DFT (LDA) run on Hf2NOZr6 (space group Fm-3m, cubic) (remark: doubtful: it includes the strain energy of another functional's geometry) finished: E_mix (ref. HfZr3O and HfZr3N, both Pm-3m) = -12.06 meV per atom